Computed values

potassium hexachlorocadmate (K4CdCl6) (R-3c, No. 167), -3% biaxial strain in the (0001) plane | PBEsol | strain energy: 6.749 meV/atom | mean in-plane stress (negative in compression): -1.245 GPa
Pb3SSe2 (P-3m1), +0.75% biaxial strain in the (0001) plane | r2SCAN | strain energy: 0.736 meV/atom | mean in-plane stress (negative in compression): 0.571 GPa